Task: estimate the MACE-MPA-0 (machine-learned potential) result for H2 Se1 Sr2 (space group P-3m1).
Answer: lowest ω_opt(Γ) (< 0 if imaginary) 95.97 1/cm

Task: estimate the PBEsol result for Ge2 N3 P1 (space group P21).
Answer: enthalpy of formation 0.24 eV per atom

Task: estimate the LDA result for Y4InAl2N7 (space group R3m) (on the lattice of Sc4InAl2N7).
Answer: calculated E_gap 0.36 eV

Task: estimate the PET-OMat-S (machine-learned potential) result for Ag1 Cu1 Ge1 Hg1 S4 (space group I-4).
Answer: enthalpy of formation -0.26 eV per atom

Task: estimate the PBEsol result for Cr2 Mn1 Mo6 W3 (space group Imm2).
Answer: density of states N(E) averaged over approximately EF ± 0.4 eV 0.758 states/eV per atom, frequency of the highest optical mode at Γ in the computed cell 281.0 1/cm and ΔH_mix relative to WMo2Cr (F-43m) and WMo2Mn (F-43m) -4.019 meV per atom

Q: What does SevenNet-0 (machine-learned potential) give for Hg1 Nb3 (space group Pm-3n)?
A: The Voigt–Reuss–Hill shear modulus is 43.32 GPa, the E_VRH is 120.2 GPa, the elastic stiffness constant C11 is 260.0 GPa, the elastic stiffness constant C12 is 137.5 GPa, the elastic stiffness constant C44 is 34.25 GPa and the Poisson's ratio νH in the Hill approximation is 0.388.

Task: estimate the PBEsol result for Lu1 N2 O1 Ta1 (space group Ima2) (lattice parameters set to LaTaN2O values).
Answer: low-frequency dielectric constant 134.1

Task: estimate the SevenNet-0 (machine-learned potential) result for C2 N2 Ti3 V1 (space group P4/mmm).
Answer: enthalpy of formation -1.23 eV per atom